Computed values

| crystal | method | shortest bond from adsorbate O to surface Rh [Å] | C-H bond length within the adsorbate [Å] | C-O bond length within the adsorbate [Å] | O-H bond length within the adsorbate [Å] |
|---|---|---|---|---|---|
| CH<sub>3</sub>OH on Rh(111) | rev-vdW-DF2 | 2.24 | 1.10 | 1.45 | 0.98 |